Calculated properties

Compound	System	Functional	Remark	Lowest diagonal component of the elastic dipole tensor in its principal axes, for charge state +1 and a Fermi level at the valence band edge (positive if it swells the crystal) [eV]	Middle eigenvalue of the elastic dipole tensor, charge state +1, EF at the valence band maximum (positive for lattice expansion) [eV]	Most positive principal value of the elastic dipole tensor for charge state +1, Fermi level pinned at the VBM (positive for an expansive defect) [eV]
monoclinic hafnium(IV) oxide	(Lu_Hf + Liᵢ) complex, minimum-energy configuration at every charge state	HSE	the supercell may bias an open shell's anisotropy; not checked against measurements	7.0	9.1	16.9